Calculated properties

Mn3B4 [Immm]; DFT (r2SCAN); largest site-resolved magnetic moment: 2.45 μB; magnetization: 1.44 T; magnitude of the spin polarization at the Fermi level: 14 %; energy gain of the FM state over the most stable alternative spin configuration: 34 meV per magnetic atom [experiment: ordered moment 0.44 μB (orthorhombic, for Mn, 4.2 K, Mn II site)]
CoPt4Be3 [I4/mmm]; DFT (r2SCAN); largest site-resolved magnetic moment: 1.95 μB; magnetization: 0.00 T; magnitude of the spin polarization at the Fermi level: 0.00 %; energy gain of the FM state over the most stable alternative spin configuration: -80.9 meV per magnetic atom